First-principles data

Pm-3m LaAlO3(110), distorted by relaxation, on Fm-3m Cu(111) by r²SCAN+rVV10 (remark: an idealized interface; this method failed its lab check) -> relaxed-ion inverse interface capacitance 0.7 m²/F, excess equivalent oxide thickness Δteq with ions relaxed in the field 0.3 Å
LaScO3(001)/RuAl(110) by r²SCAN+rVV10 (remark: it rests on a soft mode; an idealized interface; this method failed its lab check) -> relaxed-ion inverse interface capacitance -0.2 m²/F, excess equivalent oxide thickness Δteq with ions relaxed in the field -0.1 Å
BiOCl(001)/tetragonal MoO2(100) by r²SCAN+rVV10 (remark: an idealized interface; this method failed its lab check) -> relaxed-ion inverse interface capacitance 11.0 m²/F, excess equivalent oxide thickness Δteq with ions relaxed in the field 3.8 Å
orthorhombic SrZrO3(010)/SrRuO3(010) by r²SCAN+rVV10 (remark: it rests on a soft mode; an idealized interface; this method failed its lab check) -> relaxed-ion inverse interface capacitance 0.7 m²/F, excess equivalent oxide thickness Δteq with ions relaxed in the field 0.3 Å
cubic ZrO2(110)/body-centered cubic W(110) by r²SCAN+rVV10 (remark: it rests on a soft mode; an idealized interface; this method failed its lab check) -> relaxed-ion inverse interface capacitance -0.2 m²/F, excess equivalent oxide thickness Δteq with ions relaxed in the field -0.1 Å
Ca(OH)2(0001)/Ta(110) by r²SCAN+rVV10 (remark: an idealized interface; this method failed its lab check) -> relaxed-ion inverse interface capacitance -7.3 m²/F, excess equivalent oxide thickness Δteq with ions relaxed in the field -2.5 Å
P21/c La2SiO5(010) on Fm-3m TaC(100) by r²SCAN+rVV10 (remark: an idealized interface; this method failed its lab check) -> relaxed-ion inverse interface capacitance 0.3 m²/F, excess equivalent oxide thickness Δteq with ions relaxed in the field 0.1 Å
Ta2O5(100)/single-layer MoS2 by r²SCAN+rVV10 (remark: an idealized interface; this method failed its lab check) -> relaxed-ion inverse interface capacitance 8.5 m²/F, excess equivalent oxide thickness Δteq with ions relaxed in the field 2.9 Å
cubic ZrO2(111) (distorted by relaxation)/Rh(111) by r²SCAN+rVV10 (remark: it rests on a soft mode; an idealized interface; this method failed its lab check) -> relaxed-ion inverse interface capacitance 0.6 m²/F, excess equivalent oxide thickness Δteq with ions relaxed in the field 0.2 Å
Fm-3m SrF2(111) on monolayer WS2 by r²SCAN+rVV10 (remark: an idealized interface; this method failed its lab check) -> relaxed-ion inverse interface capacitance 6.0 m²/F, excess equivalent oxide thickness Δteq with ions relaxed in the field 2.1 Å
Fm-3m SrF2(111) on Pm-3m RuAl(111) by r²SCAN+rVV10 (remark: an idealized interface; this method failed its lab check) -> relaxed-ion inverse interface capacitance -1.2 m²/F, excess equivalent oxide thickness Δteq with ions relaxed in the field -0.4 Å
monoclinic HfZrO4(001)/Ta(100) by r²SCAN+rVV10 (remark: an idealized interface; this method failed its lab check) -> relaxed-ion inverse interface capacitance -0.2 m²/F, excess equivalent oxide thickness Δteq with ions relaxed in the field -0.1 Å
Ca(OH)2(0001)/IrO2(100) by r²SCAN+rVV10 (remark: an idealized interface; this method failed its lab check) -> relaxed-ion inverse interface capacitance -5.3 m²/F, excess equivalent oxide thickness Δteq with ions relaxed in the field -1.8 Å
Lu2O3(110)/Ta(110) by r²SCAN+rVV10 (remark: an idealized interface; this method failed its lab check) -> relaxed-ion inverse interface capacitance -0.6 m²/F, excess equivalent oxide thickness Δteq with ions relaxed in the field -0.2 Å
La2Si2O7(001)/Fe(100) by r²SCAN+rVV10 (remark: an idealized interface; this method failed its lab check) -> relaxed-ion inverse interface capacitance 1.0 m²/F, excess equivalent oxide thickness Δteq with ions relaxed in the field 0.3 Å
LaOF(001)/Mo2N(001) by r²SCAN+rVV10 (remark: an idealized interface; this method failed its lab check) -> relaxed-ion inverse interface capacitance 0.0 m²/F, excess equivalent oxide thickness Δteq with ions relaxed in the field 0.0 Å
LaLuO3(100)/Au(110) by r²SCAN+rVV10 (remark: an idealized interface; this method failed its lab check) -> relaxed-ion inverse interface capacitance 1.2 m²/F, excess equivalent oxide thickness Δteq with ions relaxed in the field 0.4 Å
Fm-3m CaF2(111) on I4/mmm WSi2(110) by r²SCAN+rVV10 (remark: an idealized interface; this method failed its lab check) -> relaxed-ion inverse interface capacitance -2.7 m²/F, excess equivalent oxide thickness Δteq with ions relaxed in the field -0.9 Å
LaOF(001)/cubic TaN(100) by r²SCAN+rVV10 (remark: an idealized interface; this method failed its lab check) -> relaxed-ion inverse interface capacitance 0.7 m²/F, excess equivalent oxide thickness Δteq with ions relaxed in the field 0.3 Å
P63mc AlN(10-10) on Fm-3m NbN(100) by r²SCAN+rVV10 (remark: an idealized interface; this method failed its lab check) -> relaxed-ion inverse interface capacitance -1.3 m²/F, excess equivalent oxide thickness Δteq with ions relaxed in the field -0.4 Å
P31c Si3N4(10-10) on P-6m2 WC(10-11) by r²SCAN+rVV10 (remark: an idealized interface; this method failed its lab check) -> relaxed-ion inverse interface capacitance -2.6 m²/F, excess equivalent oxide thickness Δteq with ions relaxed in the field -0.9 Å
monoclinic Al2O3(100)/IrO2(101) by r²SCAN+rVV10 (remark: an idealized interface; this method failed its lab check) -> relaxed-ion inverse interface capacitance 1.0 m²/F, excess equivalent oxide thickness Δteq with ions relaxed in the field 0.3 Å
P63mc BeO(11-20) on Fm-3m ZrN(100) by r²SCAN+rVV10 (remark: an idealized interface; this method failed its lab check) -> relaxed-ion inverse interface capacitance 0.2 m²/F, excess equivalent oxide thickness Δteq with ions relaxed in the field 0.1 Å
cubic HfO2(110) (distorted by relaxation)/RuAl(110) by r²SCAN+rVV10 (remark: it rests on a soft mode; an idealized interface; this method failed its lab check) -> relaxed-ion inverse interface capacitance 1.0 m²/F, excess equivalent oxide thickness Δteq with ions relaxed in the field 0.3 Å
SrF2(110)/single-layer WSe2 by r²SCAN+rVV10 (remark: an idealized interface; this method failed its lab check) -> relaxed-ion inverse interface capacitance 7.0 m²/F, excess equivalent oxide thickness Δteq with ions relaxed in the field 2.4 Å
MgF2(100)/Ta(100) by r²SCAN+rVV10 (remark: an idealized interface; this method failed its lab check) -> relaxed-ion inverse interface capacitance -2.8 m²/F, excess equivalent oxide thickness Δteq with ions relaxed in the field -1.0 Å